{"formula": "freestanding HfO₂ membrane with (111) faces and 6 cation layers, derived from the polar oIII polymorph (Pca2_1)", "case": "polar axis c, with 1 × (OH⁻ added on the positive face and H⁺ added on the negative face), doped with 1 Al for Hf and 1 interstitial H per 45 Å² cell, dopants in the outermost cation layer at the polarization's positive face", "xc": "LDA on r2SCAN+rVV10 geometries", "remark": "not checked against measurements; sensitive to the arrangement of H", "change on doping in the vacuum-level step (polarization's positive face minus polarization's negative face) [eV]": 0.07}
{"formula": "a free-standing (001) film of 6 cation layers cut from polar orthorhombic (Pca21) HfO2", "case": "polar axis c, 1×2 cell, with 2 × (OH⁻ added on the positive face and H⁺ added on the negative face), doped with 1 Be for Hf and 1 O vacancy per 52 Å² cell, dopants in the middle layers", "xc": "r2SCAN on r2SCAN+rVV10 geometries", "remark": "not checked against measurements; includes a rearrangement of a face; sensitive to the arrangement of H; its sign can depend on which middle layer the dopants took", "change on doping in the vacuum-level step (polarization's positive face minus polarization's negative face) [eV]": -1.71}